Simulation summary

Task: estimate the DFT (r2SCAN) result for Al3 Hf3 Ru1 Si2 (P$\bar{6}$2m).
Answer: N(E$_{F}$) 0.55 per eV per atom

Task: estimate the DFT (r2SCAN) result for Ag4 Ba5 Ca1 (C2/m).
Answer: average volume per atom 42.0 Å3/atom

Task: estimate the DFT (r2SCAN) result for Bi2 Co2 Hf7 (Imm2).
Answer: electric field gradient V$_{zz}$ at Co 5.56 ×10²¹ V/m², η$_{Q}$(Co) 0.42, size of the Co NMR quadrupolar coupling C$_{Q}$ 56.4 MHz and highest nuclear quadrupole resonance frequency of cobalt 11.9 MHz

Task: estimate the DFT (r2SCAN) result for Rh3 Ta4 (P6/mmm).
Answer: N(E$_{F}$) 0.67 per eV per atom

Q: What does DFT (r2SCAN) give for V3Cr2Rh (P4/mmm)?
A: The average volume of vanadium atoms by Bader partitioning is 10.9 Å^3, the average volume of chromium atoms by Bader partitioning is 13.6 Å^3 and the average volume of rhodium atoms by Bader partitioning is 18.1 Å^3.

Q: What does r2SCAN + spin-orbit coupling give for C35H38O5 (P1)?
A: The valence-band spin splitting is 1 meV and the conduction-band spin splitting is 0.00 meV.

Task: estimate the DFT (r2SCAN) result for Al1 Au2 Cu2 Mg1 Sc2 (P$\bar{4}$m2).
Answer: volume-normalised absorption cross-section of a small spherical particle in water over 400–700 nm 25 μm²/μm³ and volume-normalised absorption cross-section of a small spherical particle in water over 700–1350 nm 5.1 μm²/μm³

Q: What does DFT (r2SCAN) give for TlMgPS4 (P21/m)?
A: The average volume per atom is 23.4 Å3/atom.

Task: estimate the DFT (r2SCAN) result for Mg3 Pd1 Si2 Y3 (P$\bar{6}$2m).
Answer: average volume per atom 21.5 Å3/atom

Task: estimate the r2SCAN+U result for Br8 K1 Pb2 U1 (P2/m).
Answer: average volume per atom 38.3 Å3/atom

Q: What does r2SCAN+U give for F3 Fe1 Rb1 (Cmmm)?
A: The ΔH$_{f}$ is -2.78 eV atom⁻¹.

Q: What does DFT (r2SCAN) give for Ge1 Si15 (P1)?
A: The conduction-band effective mass is 0.26 m0.